Computed values

We ran DFT (LDA) on hexagonal NbZrB4 (space group P6/mmm, hexagonal) and found that its mean atomic volume is 9 Å^3/atom. When Ga8Se5S3 (space group P3m1) is calculated with PBE+D3(BJ), the cell length a is 3.706 angstrom, the c is 31.37 angstrom, the theoretical density is 4.667 g/cc and the mean nearest-neighbour distance is 2.421 angstrom. We ran DFT (r2SCAN) on SiGe (space group Pmna) (-3% biaxial strain in the (001) plane) and found that its lowest zone-center optical phonon frequency (negative if imaginary) is 81.07 1/cm. When stishovite (SiO2) (space group P42/mnm) is calculated with AM05, the direction-averaged hole mass m_h (harmonic mean) is 1.242 m0. When orthorhombic Al3Cu2Ir (space group Fmm2, orthorhombic) is calculated with DFT (PBEsol), the E_form is -0.3 eV/atom. We ran MACE-MPA-0 (machine-learned potential) on NbWCr2N2 (space group P4/nmm) (+0.75% biaxial strain in the (100) plane) and found that its strain-induced change in total energy is 1.415 meV/atom and its average in-plane stress (tensile positive) is 2.668 GPa. When tetragonal Al2Ga2B3As7 (space group I-4m2, tetragonal) is calculated with DFT (PBEsol) (remark: doubtful), the ⟨ε_∞⟩ is 12.55 and the direction-averaged n(0) is 3.542. When Zn5HgS6 (space group P3m1) is calculated with DFT (PBEsol), the computed electronic band gap is 1.0 eV. We ran DFT (PBE) on monoclinic cadmium diphosphate (space group C2/m, monoclinic) (remark: without LO-TO splitting) and found that its highest Γ-point phonon frequency is 1037 1/cm. When Hf2Si2PI (space group P4mm) is calculated with PET-OMat-S (machine-learned potential), the c44 is 50.47 GPa. When MgZnGe2O4 (space group Cm) is calculated with DFT (r2SCAN), the direction-averaged hole mass m_h (harmonic mean) is 0.762 m0 and the relative energy taking the Pm atomic ordering with 50% unlike-species pairs as zero is -1.415 meV/atom. We ran DFT (r2SCAN) on tetragonal ordered Fe3Ge0.5Si0.5 (space group P4/mmm, tetragonal) (+1% biaxial strain in the (001) plane) and found that its total magnetic moment per atom is 1.9 Bohr magnetons per atom.